Computed values

According to DFT-r2SCAN, monoclinic Sr2LaTaO6 [C2/m] has an electron DOS effective mass of 1.1 m0, a NC (300 K) of 2.7e+19 cm^-3, an energy separation to the next conduction band of 0.36 eV, a hole effective mass mh* of 3.6 m0, a hole DOS mass mdh of 4.2 m0 and an effective density of states at the valence band edge at 300 K of 2.1e+20 cm^-3. According to DFT-r2SCAN, trigonal CsKSeO3 [P-3m1] has an electron DOS effective mass of 2.7 m0, a NC (300 K) of 1.1e+20 cm^-3, an energy separation to the next conduction band of 0.53 eV, a hole effective mass mh* of 4.1 m0, a hole DOS mass mdh of 11 m0 and an effective density of states at the valence band edge at 300 K of 9.1e+20 cm^-3. According to r2SCAN+rVV10, orthorhombic C6HCl6N [Pbcm] has an electron DOS effective mass of 7.0 m0, a NC (300 K) of 4.7e+20 cm^-3, an energy separation to the next conduction band of 0.00 eV, a hole effective mass mh* of 2.2 m0, a hole DOS mass mdh of 3.7 m0 and an effective density of states at the valence band edge at 300 K of 1.8e+20 cm^-3. At the DFT-r2SCAN level, TaMnFeGe [F-43m] shows an electron DOS effective mass of 1.1 m0, a NC (300 K) of 2.9e+19 cm^-3, an energy separation to the next conduction band of 0.10 eV, a hole effective mass mh* of 0.66 m0, a hole DOS mass mdh of 1.3 m0 and an effective density of states at the valence band edge at 300 K of 3.8e+19 cm^-3. According to DFT-r2SCAN, Cu2CdSiTeS3 [Cm] has an electron DOS effective mass of 0.21 m0, a NC (300 K) of 2.4e+18 cm^-3, an energy separation to the next conduction band of 0.94 eV, a hole effective mass mh* of 0.92 m0, a hole DOS mass mdh of 2.3 m0 and an effective density of states at the valence band edge at 300 K of 8.7e+19 cm^-3. At the DFT-r2SCAN level, monoclinic GdSb3O9 [P21/m] shows an electron DOS effective mass of 0.41 m0, a NC (300 K) of 6.6e+18 cm^-3, an energy separation to the next conduction band of the same spin of 1.53 eV, a hole effective mass mh* of 17 m0, a hole DOS mass mdh of 24 m0 and an effective density of states at the valence band edge at 300 K of 2.9e+21 cm^-3. At the DFT-r2SCAN level, PdSeO4 [C2/c] shows an electron DOS effective mass of 6.5 m0, a NC (300 K) of 4.1e+20 cm^-3, an energy separation to the next conduction band of 0.00 eV, a hole effective mass mh* of 5.9 m0, a hole DOS mass mdh of 11 m0 and an effective density of states at the valence band edge at 300 K of 8.9e+20 cm^-3. According to r2SCAN+rVV10, monoclinic Cs2KNbBr6 [C2/m] has an electron DOS effective mass of 2.2 m0, a NC (300 K) of 8e+19 cm^-3, an energy separation to the next conduction band of the same spin of 2.08 eV, an absolute energy difference between the majority- and minority-spin conduction band edges of 0.79 eV, a hole effective mass mh* of 4.3 m0 and a hole DOS mass mdh of 4.5 m0. At the r2SCAN+rVV10 level, monoclinic C17H12FNO3 [P21] shows an electron DOS effective mass of 5.9 m0, a NC (300 K) of 3.6e+20 cm^-3, an energy separation to the next conduction band of 0.00 eV, a hole effective mass mh* of 7.1 m0, a hole DOS mass mdh of 8.7 m0 and an effective density of states at the valence band edge at 300 K of 6.5e+20 cm^-3. According to r2SCAN+rVV10, monoclinic Ca2AcPaP4 [P2/m] has an electron DOS effective mass of 0.54 m0, a NC (300 K) of 1e+19 cm^-3, an energy separation to the next conduction band of 0.48 eV, a hole effective mass mh* of 0.54 m0, a hole DOS mass mdh of 0.65 m0 and an effective density of states at the valence band edge at 300 K of 1.3e+19 cm^-3. At the r2SCAN+rVV10 level, monoclinic C12H11ClO [Cc] shows an electron DOS effective mass of 2.5 m0, a NC (300 K) of 9.6e+19 cm^-3, an energy separation to the next conduction band of 0.39 eV, a hole effective mass mh* of 3.6 m0, a hole DOS mass mdh of 4.3 m0 and an effective density of states at the valence band edge at 300 K of 2.2e+20 cm^-3. At the r2SCAN+rVV10 level, trigonal Fr3Bi2Cl9 [P-3m1] shows an electron DOS effective mass of 0.75 m0, a NC (300 K) of 1.6e+19 cm^-3, an energy separation to the next conduction band of 0.09 eV, a hole effective mass mh* of 1.4 m0, a hole DOS mass mdh of 2.5 m0 and an effective density of states at the valence band edge at 300 K of 9.7e+19 cm^-3.